Computed values

amorphous InGaZnO4 (cooled at 3 K/ps), Zn atom (bonded to 5 O; 3.44 Å from the defect) at an O vacancy holding one H (charge +1; as H on metal; the missing O was bonded to 2 In and 1 Ga; nearest metals Ga at 1.9 Å, In at 2.0 Å, In at 2.4 Å, Ga at 3.3 Å and Zn at 3.4 Å) by r2SCAN meta-GGA (remark: such values missed their lab check; a learned potential made the glass) → zinc-67 quadrupolar coupling C_Q -21.0 MHz, quadrupolar asymmetry parameter η_Q 0.51